First-principles data

Task: estimate the DFT-PBEsol result for Sr2HfSnO6 (C2/m) (under 4 GPa pressure).
Answer: longest distance from O to its first shell of neighbours 2.050 Å and change in volume -2.308 %

Q: What does DFT-PBEsol give for TaSbO5 (Amm2)?
A: The longest distance from O to its first shell of neighbours is 2.202 Å.

Task: estimate the DFT-PBE result for scandium tantalate (ScTaO4) (P21) (uniaxially strained by +1% along [100]).
Answer: longest distance from O to its first shell of neighbours 2.228 Å and mean transverse strain -0.265 %

Q: What does DFT-PBE give for monoclinic zirconia (under biaxial strain of -0.5% in the (010) plane)?
A: The longest distance from O to its first shell of neighbours is 2.289 Å and the strain normal to the (010) plane is 0.421 %.

Q: What does DFT-PBEsol give for TiRuO4 (Pmn21) (uniaxially strained by -1.5% along [001])?
A: The longest distance from O to its first shell of neighbours is 1.982 Å and the mean transverse strain is 0.634 %.

Task: estimate the DFT-PBEsol result for mullite-type Bi2Al4O9 (under biaxial strain of -0.75% in the (001) plane).
Answer: longest distance from O to its first shell of neighbours 2.168 Å and strain normal to the (001) plane 0.407 %

Q: What does DFT-PBE give for tantalum pentoxide (Ta2O5) (Pmm2) (under biaxial strain of -1% in the (001) plane)?
A: The longest distance from O to its first shell of neighbours is 2.177 Å and the strain normal to the (001) plane is 0.671 %.

Q: What does DFT-PBEsol give for titanium dioxide-II (uniaxially strained by +1.6% along [001])?
A: The longest distance from O to its first shell of neighbours is 2.075 Å and the mean transverse strain is -0.514 %.

Task: estimate the DFT (r2SCAN) result for TiSiN2O (Cc) (under 4 GPa pressure).
Answer: longest distance from O to its first shell of neighbours 1.814 Å and change in volume -4.620 %

Q: What does DFT (r2SCAN) give for clinoenstatite (magnesium metasilicate) (under biaxial strain of -1.6% in the (010) plane)?
A: The longest distance from O to its first shell of neighbours is 1.677 Å and the strain normal to the (010) plane is 1.277 %.

Q: What does DFT-PBEsol give for barium titanate (BaTiO3) (Amm2) (under biaxial strain of -1.2% in the (001) plane)?
A: The longest distance from O to its first shell of neighbours is 1.964 Å and the strain normal to the (001) plane is 0.655 %.

Q: What does DFT-PBE give for ordered Sn0.25Ge0.5Si0.25O2 (Cmm2) (under biaxial strain of -1% in the (001) plane)?
A: The longest distance from O to its first shell of neighbours is 2.270 Å and the strain normal to the (001) plane is 0.656 %.

Task: estimate the DFT-PBEsol result for WNb2VO8 (Pm) (uniaxially strained by +1.5% along [100]).
Answer: longest distance from O to its first shell of neighbours 2.070 Å and mean transverse strain -0.616 %

Q: What does DFT-PBEsol give for ordered KTa0.5Nb0.5O3 (Pm) (uniaxially strained by +3% along [001])?
A: The longest distance from O to its first shell of neighbours is 2.244 Å and the mean transverse strain is -0.682 %.

Q: What does DFT-PBE give for ordered Zr0.5Ti0.5O2 (Cmmm) (under biaxial strain of -1.6% in the (100) plane)?
A: The longest distance from O to its first shell of neighbours is 2.093 Å and the strain normal to the (100) plane is 0.745 %.

Q: What does DFT-PBE give for InAlO3 (Imma) (under biaxial strain of +2% in the (010) plane)?
A: The longest distance from O to its first shell of neighbours is 2.092 Å and the strain normal to the (010) plane is -1.462 %.